Computed values

Task: estimate the PBEsol result for Sn3Si (P3m1, #156) (remark: doubtful: it includes the strain energy of another functional's geometry).
Answer: enthalpy of mixing ΔH_mix with respect to pure P63/mmc silicon and P63/mmc tin 110.7 meV atom⁻¹